β1-potassium hexafluorouranate(IV), (10-10) slab, 11.3-Å-thick slab by DFT-r2SCAN => net moment 0.22 μB/atom
Co3Si (space group Pmmn), (100) surface, 7.9 Å film by r2SCAN+rVV10 => net moment 1.18 μB/atom